Simulation summary

Crystal & Space group & Case & Functional & Result \\
\hline
H$_2$LiN & C2 & - & DFT (PBEsol) & computed width of the largest electronic gap close to E$_F$ 3.286 eV; computed occupied-unoccupied gap 3.286 eV \\
NbWS4 & Cm & sheet, 1 layer & rev-vdW-DF2 & electron work function 6.07 eV \\